DFT results

amorphous Si3N4 with 4.3 NH2 and 4.3 NH per nm², reaction NH2* + benzotriazole → C6H4N3* + NH3, 1.16 nm² cell, gas at 10 Pa by transition-state theory on ωB97M-V//r²SCAN+rVV10 (remark: r2SCAN+rVV10 missed its lab check on sticking probabilities; its edge-sharing tetrahedra may be unusually reactive; one patch of a glass that a learned potential made; the saddle may be that of another motion; the slab has a lower form) → log10(net TOF / s⁻¹) at 150 °C, without competing reactions -2.3, log10(net TOF / s⁻¹) at 250 °C, without competing reactions -1.8, log10(net TOF / s⁻¹) at 350 °C, without competing reactions -1.5, log10(net TOF / s⁻¹) at 450 °C, without competing reactions -1.3
fluorinated monoclinic ZrO2(-111), with 18.0 F per nm², band of the Zr-F stretch of F bonded to Zr (6 modes per cell), 1.3 nm² cell by rev-vdW-DF2 (remark: such values missed their lab check in r2SCAN+rVV10) → intensity-weighted mean harmonic frequency 638 cm-1
a-SiO2, one Xe atom, at one cell's lowest site, centred 3.54 Å from the nearest atom of the undisturbed glass, closest contact Xe to O 3.58 Å by PBE0-D3(BJ) on r²SCAN+rVV10 geometries (remark: not checked against measurements; a learned potential made the glass) → ΔE_sol (free gas → dissolved state, negative if exothermic) -0.49 eV
reaction Mo(acac)3* + O* → Mo(acac)2* + CH3C(O)2CHC(CH3)O* on Mo(110), acac: acetylacetonate by RPBE//rev-vdW-DF2 (remark: this method puts whole depositions too far uphill) → ΔE of reaction with adsorbates at infinite separation 0.93 eV